First-principles data

Q: What does SCAN+rVV10 give for Br$_5$K$_2$Li$_3$(0 1 0) surface [C2/m] (8.4 Å thick)?
A: The ionisation energy is 6.57 eV.

Task: estimate the HISS result for Cl$_6$Cs$_2$FeNa double perovskite(1 1 0) surface (14.5 Å thick).
Answer: ionisation energy 8.07 eV